First-principles data

| Crystal | Symmetry | System | Theory | Remark | Result |
|---|---|---|---|---|---|
| amorphous Ru36Al54C10 | - | melt-quenched | r²SCAN on PBEsol geometries | some light atoms bonded to each other; not fully relaxed; a learned potential made the glass | rough share of the projected density of states at the Fermi level (on Ru) 88 %; rough share of the projected density of states at the Fermi level (on Al) 9 %; rough share of the projected density of states at the Fermi level (on C) 3 % |
| Ir | Fm-3m | Br randomly substituted for Ir, c = 5.8/100 per lattice site | r²SCAN on PBEsol geometries | - | rough share of the projected density of states at the Fermi level (on Ir) 98 %; rough share of the projected density of states at the Fermi level (on Br) 2 % |
| CuAl₂ | I4/mcm | S randomly substituted for Al, 2.9 defects per 100 lattice sites, i.e. 4% of the Al sublattice | r²SCAN on PBEsol geometries | many defects may have changed form on relaxing | rough share of the projected density of states at the Fermi level (on Cu) 54 %; rough share of the projected density of states at the Fermi level (on Al) 43 %; rough share of the projected density of states at the Fermi level (on S) 4 % |
| Al | Fm-3m | Ar randomly substituted for Al, c = 2.9/100 per lattice site | r²SCAN on PBEsol geometries | many defects may have changed form on relaxing | rough share of the projected density of states at the Fermi level (on Al) 97 %; rough share of the projected density of states at the Fermi level (on Ar) 3 % |
| Ta | Im-3m | randomly placed Mg atoms on Ta sites, 12.0 per 100 lattice sites | r²SCAN on PBEsol geometries | - | rough share of the projected density of states at the Fermi level (on Ta) 100 %; rough share of the projected density of states at the Fermi level (on Mg) 0.0 % |
| Ru | P63/mmc | randomly placed Zr atoms on Ru sites, 3.1 per 100 lattice sites | r²SCAN on PBEsol geometries | - | rough share of the projected density of states at the Fermi level (on Ru) 99 %; rough share of the projected density of states at the Fermi level (on Zr) 1 % |
| TaC | Fm-3m | Cu randomly substituted for Ta, 12.0 defects per 100 lattice sites, i.e. 24% of the Ta sublattice | r²SCAN on PBEsol geometries | not fully relaxed | rough share of the projected density of states at the Fermi level (on Ta) 49 %; rough share of the projected density of states at the Fermi level (on C) 26 %; rough share of the projected density of states at the Fermi level (on Cu) 24 % |
| Al₃Sc | Pm-3m | Ru randomly substituted for Al, 5.8 defects per 100 lattice sites, i.e. 8% of the Al sublattice | r²SCAN on PBEsol geometries | - | rough share of the projected density of states at the Fermi level (on Sc) 50 %; rough share of the projected density of states at the Fermi level (on Al) 21 %; rough share of the projected density of states at the Fermi level (on Ru) 29 % |
| a-Ru₃₆Al₅₄N₁₀ | - | melt-quench model | r²SCAN on PBEsol geometries | a learned potential made the glass | rough share of the projected density of states at the Fermi level (on Ru) 92 %; rough share of the projected density of states at the Fermi level (on Al) 6 %; rough share of the projected density of states at the Fermi level (on N) 2 % |
| FeSi₂ | P4/mmm | random distribution of silicon vacancies, 6.2 per 100 lattice sites, i.e. 9% of the Si sublattice, ferromagnetic initialization | DFT-PBEsol | not fully relaxed | rough share of the projected density of states at the Fermi level (on Fe) 84 %; rough share of the projected density of states at the Fermi level (on Si) 16 % |
| Cu | Fm-3m | Ge randomly substituted for Cu, c = 5.8/100 per lattice site | r²SCAN on PBEsol geometries | - | rough share of the projected density of states at the Fermi level (on Cu) 95 %; rough share of the projected density of states at the Fermi level (on Ge) 5 % |
| Rh | Fm-3m | randomly placed Zn atoms on Rh sites, 2.9 per 100 lattice sites | r²SCAN on PBEsol geometries | - | rough share of the projected density of states at the Fermi level (on Rh) 100 %; rough share of the projected density of states at the Fermi level (on Zn) 0.0 % |